Simulation summary

When the Zr-Au-Al compound Zr2Au3Al4 in No. 64 is calculated with DFT-r2SCAN, the mean interband ε2 from 800 to 2500 nm is 37.

When the Hf-Ru-Ga compound HfRuGa5 in No. 123 is calculated with DFT-r2SCAN, the mean interband ε2 from 800 to 2500 nm is 27.

We ran DFT-r2SCAN on the Ba-Pt-Cu compound Ba4Pt3Cu in No. 25 and found that its mean interband ε2 from 800 to 2500 nm is 13.

We ran DFT-r2SCAN on scandium gallium telluride (Sc2GaTe) in No. 63 and found that its mean interband ε2 from 800 to 2500 nm is 21.

When the Mn-Pt-Ga compound MnPtGa in No. 189 is calculated with DFT-r2SCAN, the mean interband ε2 from 800 to 2500 nm is 38.

We ran DFT-r2SCAN on Sr2AuGe3 in Fmmm and found that its mean interband ε2 from 800 to 2500 nm is 20.

When Y4PtTe2S in No. 10 is calculated with r2SCAN+rVV10, the mean interband ε2 from 800 to 2500 nm is 18.

We ran r2SCAN+rVV10 on YScSb in I4/mmm and found that its mean interband ε2 from 800 to 2500 nm is 16.

We ran DFT-r2SCAN on titanium niobium tin carbide (TiNbSnC) in No. 186 and found that its mean interband ε2 from 800 to 2500 nm is 33.

We ran DFT-r2SCAN on scandium osmium boride (Sc2Os5B4) in No. 55 and found that its mean interband ε2 from 800 to 2500 nm is 11.

When the Ba-Rh compound Ba2Rh3 in No. 64 is calculated with DFT-r2SCAN, the mean interband ε2 from 800 to 2500 nm is 34.

We ran DFT-r2SCAN on Lu2Os2Si2C in No. 12 and found that its mean interband ε2 from 800 to 2500 nm is 18.

When Rh4Sb3As in Pm is calculated with DFT-r2SCAN, the mean interband ε2 from 800 to 2500 nm is 25.

When the Ce-Rh-Ir compound Ce2RhIr in No. 11 is calculated with DFT-r2SCAN, the mean interband ε2 from 800 to 2500 nm is 35.

When Y3RuIn3Si2 in P-62m is calculated with DFT-r2SCAN, the mean interband ε2 from 800 to 2500 nm is 18.

When lanthanum tantalum silicide (La2Ta3Si4) in No. 14 is calculated with DFT-r2SCAN, the mean interband ε2 from 800 to 2500 nm is 33.